Within GGA-PBEsol, MgO6Zn5 (space group P3m1) (+2% (0001) biaxial strain) (remark: doubtful: the differences between the cells may be largely numerical noise or rounding) is found to have a me* of 0.17 m₀.